{"formula": "amorphous phase of In-Ga-Zn-O with 1:1:2 cation stoichiometry", "case": "O atom (bonded to 3 In and 1 Zn; to 2 In and 2 Zn without the defect; 3.59 Å from the defect) at an O vacancy (charge +2; the missing O was bonded to 3 In and 1 Zn; nearest metals In at 2.1 Å, In at 2.2 Å, Zn at 2.4 Å, In at 2.8 Å and Zn at 3.5 Å)", "xc": "DFT-r2SCAN", "remark": "such values missed their lab check; a learned potential made the glass; includes a lasting rearrangement of the glass", "¹⁷O C_Q [MHz]": 2.16, "asymmetry parameter of the nuclear quadrupole interaction": 0.34}